Computed values

formula & symmetry & case & functional & ⁶⁹Ga quadrupole coupling constant [MHz] & net spin within the atom's Voronoi cell [electrons] \\
\hline
wurtzite GaN & P63mc & interstitial F next to interstitial F, charge -1, spin 1/2, about Cs symmetry, nucleus: Ga with 4 N at 1.92 to 1.95 Å, 4.02 Å from the atom with the most spin, mean of 2 alike & r²SCAN on HSE06 geometries & -4.58 & 0.001 \\